Computed values

[HSE] zinc blende Si0.5Ge0.5, O_i-H_i, an ordered alloy, in its lowest form at each charge (remark: not checked against measurements): thermodynamic transition level ε(+1/-1) relative to the valence band maximum at a hydrostatic volumetric strain of -1.5% = 0.651 eV, thermodynamic transition level ε(+1/-1) relative to the valence band maximum at a hydrostatic volumetric strain of +1.5% = 0.691 eV, (+1/-1) transition level above the valence band maximum under -2% biaxial (001) in-plane strain, for the lowest-energy orientation = 0.539 eV, (+1/-1) transition level above the valence band maximum under +2% biaxial (001) in-plane strain, for the lowest-energy orientation = 0.535 eV, defect level E(+1/-1) − Ev in the most stable orientation, uniaxially stressed along [110] to -1% strain = 0.594 eV, defect level E(+1/-1) − Ev in the most stable orientation, uniaxially stressed along [110] to +1% strain = 0.640 eV
[HSE] monoclinic HfO2, Ti_Hf-N_O, in its lowest form at each charge (remark: the supercell may bias an open shell's anisotropy; not checked against measurements): thermodynamic transition level ε(+3/+2) relative to the valence band maximum at a hydrostatic volumetric strain of -1.5% = 1.703 eV, thermodynamic transition level ε(+3/+2) relative to the valence band maximum at a hydrostatic volumetric strain of +1.5% = 1.828 eV, (+3/+2) charge transition level above the VBM at -2% biaxial strain in the (001) plane = 1.681 eV, (+3/+2) charge transition level above the VBM at +2% biaxial strain in the (001) plane = 1.906 eV, thermodynamic transition level ε(+3/+2) relative to the valence band maximum, uniaxial stress along [100] giving -1% strain = 1.739 eV, thermodynamic transition level ε(+3/+2) relative to the valence band maximum, uniaxial stress along [100] giving +1% strain = 1.772 eV
[HSE] c-Si, Ir_i, in its lowest form at each charge: thermodynamic transition level ε(0/-1) relative to the valence band maximum at a hydrostatic volumetric strain of -1.5% = 0.597 eV, thermodynamic transition level ε(0/-1) relative to the valence band maximum at a hydrostatic volumetric strain of +1.5% = 0.662 eV, (0/-1) transition level above the valence band maximum under -2% biaxial (001) in-plane strain, for the lowest-energy orientation = 0.526 eV, (0/-1) transition level above the valence band maximum under +2% biaxial (001) in-plane strain, for the lowest-energy orientation = 0.539 eV, defect level E(0/-1) − Ev in the most stable orientation, uniaxially stressed along [110] to -1% strain = 0.573 eV, defect level E(0/-1) − Ev in the most stable orientation, uniaxially stressed along [110] to +1% strain = 0.631 eV
[HSE] beta-Si3N4, Cr_Si, in its lowest form at each charge (remark: the supercell may bias an open shell's anisotropy; not checked against measurements): thermodynamic transition level ε(0/-1) relative to the valence band maximum at a hydrostatic volumetric strain of -1.5% = 2.644 eV, thermodynamic transition level ε(0/-1) relative to the valence band maximum at a hydrostatic volumetric strain of +1.5% = 2.499 eV, (0/-1) charge transition level above the VBM at -2% biaxial strain in the (001) plane = 2.589 eV, (0/-1) charge transition level above the VBM at +2% biaxial strain in the (001) plane = 2.528 eV, defect level E(0/-1) − Ev in the most stable orientation, uniaxially stressed along [100] to -1% strain = 2.568 eV, defect level E(0/-1) − Ev in the most stable orientation, uniaxially stressed along [100] to +1% strain = 2.564 eV